Crystal & Symmetry & Case & Theory & Result \\
\hline
NbP & P-6m2 & -0.75% biaxial strain in the (10-10) plane & PBEsol & lowest optical-branch frequency at the BZ center (negative for an imaginary mode) 354.5 1/cm \\
SnPb$_{2}$SeTe$_{2}$ & P$\bar{3}$m1, No. 164 & - & SevenNet-0 (machine-learned potential) & mean atomic volume 32.8 Å³/atom \\